Computed values

Calculations on monoclinic Pd5V2 (001) (C2/c) (thickness t = 10.4 Å) with GGA-PBEsol yield a mean nearest-neighbor separation of 2.525 Å, a film thickness (nucleus to nucleus) of 9.591 Å and a minimum interatomic distance of 2.405 Å.
Calculations on Mg3S2Te (Cm) with HSE yield an average nearest-neighbor distance around Te (CN = 4) of 2.730 Å.
Calculations on cubic Np4O3S (Pm-3m) with GGA-PBEsol yield a net magnetization of 1.7 μB per atom.
With LDA, we obtain for Sc2ZrCoCu2Al3 (Amm2) (remark: doubtful: it includes the strain energy of another functional's geometry) a heat of formation of -0.5 eV per atom.
With HSE, we obtain for a neutral Mo-on-vanadium antisite defect (Mo_V) (site 1 of 2) in orthorhombic MoReS8V2 (Pmm2) (24 atoms per supercell, pure elements as reference) (remark: doubtful: it includes the strain energy of another functional's geometry) an energy of formation of -0.1 eV.
Calculations on Ru substituting for Co in La5Co2Sn (Fmmm) (1 in 8) with HSE (remark: doubtful: it includes the strain energy of another functional's geometry) yield a ΔE_sub of -1.5 eV.
With HSE, we obtain for Ta3Mo8 (C2/m) (remark: doubtful: it includes the strain energy of another functional's geometry) a heat of formation of -0.2 eV per atom.
With LDA, we obtain for MoNi2 (I4/mmm) a density of electronic states g(E) within roughly 0.2 eV on either side of the Fermi level of 1.018 states/eV per atom and an average band velocity magnitude at EF of 3.238 10⁵ m/s.
Calculations on tetragonal La2Mg (110) (P4/mmm) (thickness t = 10.6 Å) with HSE yield a density of electronic states g(E) within roughly 0.2 eV on either side of the Fermi level of 1.037 states/eV per atom.
Calculations on orthorhombic FeGaGe (010) (Fddd) (thickness t = 6.4 Å) with HSE yield a net magnetization of 0.9 μB per atom.
With DD-r2SCANH, we obtain for a neutral F vacancy in Cs2MnF2Cl4 (I4/mmm) (36-atom cell) a calculated largest spacing between adjacent energy levels near the Fermi level of 3.090 eV, a calculated gap between the highest occupied and lowest unoccupied levels of 3.090 eV, a net magnetic moment of the simulation cell (spin only) of 13 μB and a maximum local spin moment of 3.668 μB.
With r2SCAN+rVV10, we obtain for N at the B position (N_B) in tetragonal B2Cr2Ni (P4/mbm) (1 in every 16 substituted) a density of electronic states g(E) within roughly 0.4 eV on either side of the Fermi level of 0.705 states/eV per atom.